Calculated properties

PtAl₃ in Pnma by LDA (remark: doubtful) => density of states within about 0.4 eV of the Fermi level 0.243 states/eV per atom
TaIr in Pmma, Mn-on-Ta substitution (site 2 of 2), 1 in 12 by r2SCAN => density of states within about 0.4 eV of the Fermi level 0.702 states/eV per atom, spin polarisation near the Fermi level -3.03 %, net spin moment of the cell 3.151 μB, largest spin moment on one atom 3.670 μB
Ta₇Mo₅ in Cmmm, Sc-on-Ta substitution (next to 8 Ta), 1 in 14 by HSE06 => density of states within about 0.4 eV of the Fermi level 0.683 states/eV per atom
ZrPt3Se5Te3 in P3m1, S substituting for Se (site 5 of 5), 1 in 15 by TM => density of states within about 0.4 eV of the Fermi level 0.342 states/eV per atom
Ru₄IrNiAl₆ in P4mm, neutral Al vacancy defect (site 5 of 6), 48-atom cell by r2SCAN => density of states within about 0.4 eV of the Fermi level 0.579 states/eV per atom
NbIr in P4/mmm, Sb-on-Ir substitution, 1 in 16 by r2SCAN+SOC => density of states within about 0.4 eV of the Fermi level 0.714 states/eV per atom
MgCr₄S₈ in R3̄m, Fe-on-Cr substitution (site 2 of 2), 1 in 8 by r2SCAN+rVV10 => density of states within about 0.4 eV of the Fermi level 0.415 states/eV per atom, spin polarisation near the Fermi level 63.44 %, net spin moment of the cell 20.1 μB, largest spin moment on one atom 2.792 μB
VSnO2 in R-3m by r2SCAN => density of states within about 0.4 eV of the Fermi level 0.414 states/eV per atom, spin polarisation near the Fermi level 78.42 %, largest spin moment on one atom 1.660 μB